First-principles data

DFT-LDA run on CaLa3Te4 [Cmmm], neutral Ca-on-La antisite (site 1 of 2), 32-atom cell, from the pure elements finished: ΔEf = -0.20 eV
r²SCAN run on rhombohedral Mg2BeCdS4 [R3m], point defect Va_Be⁰ (site 1 of 2), 64-atom cell, from the pure elements finished: ΔEf = 4.02 eV
GGA-PBEsol run on TiCu2Al [P2/m], neutral Ti vacancy, 36-atom cell, from the pure elements finished: ΔEf = 1.06 eV
SevenNet-0 (machine-learned potential) run on trigonal B6PAs3Sb2 [P3m1], point defect O_i⁰, 48-atom cell, from the pure elements finished: ΔEf = -2.21 eV
HSE run on tetragonal Pd3Au12In [P4/mmm], point defect Va_Pd⁰ (site 2 of 2), 32-atom cell, from the pure elements (remark: doubtful: it includes the strain energy of another functional's geometry) finished: ΔEf = 0.96 eV
AM05 run on monoclinic Li2MnF5 [C2/c], point defect Va_F⁰ (next to 2 Li and 1 Mn), 32-atom cell, from the pure elements (remark: doubtful: it includes the strain energy of another functional's geometry) finished: ΔEf = 4.06 eV
r²SCAN run on monoclinic Ge9Si5 [Cm], point defect Si_Ge⁰ (site 8 of 9), 42-atom cell, Si-rich finished: ΔEf = 0.03 eV
DFT-LDA run on orthorhombic ZnBiInS4 [Imma], point defect Va_In⁰, 28-atom cell, from the pure elements (remark: doubtful: it includes the strain energy of another functional's geometry) finished: ΔEf = 4.28 eV